Simulation summary

* 4H-silicon carbide, point defect K_{C}, 4H polytype, hexagonal (h) C site, charge +1, 2 unpaired electrons: r2SCAN on-site IFC of K (softest axis) 6.1 eV/Å², on-site force constant of K along the intermediate principal axis 6.2 eV/Å², K self-force constant along the stiffest principal axis 6.3 eV/Å²